europium oxysulfate (Eu2O2(SO4)) in C2/c, No. 15 | B3LYP | formation energy -2.48 eV/atom